{"formula": "an O dangling bond (backed by one Si) with Cl in place of the O near the interface of amorphous SiO2 on monolayer MoS2", "case": "0.5 Å into the amorphous SiO2 from interface 1", "xc": "HISS", "remark": "one site in one model; not checked against measurements", "passivation reaction energy (negative if exothermic) exchanging atoms with Cl2 molecules and O2 molecules (Fermi level at mid-gap of monolayer MoS2) [eV]": -0.73}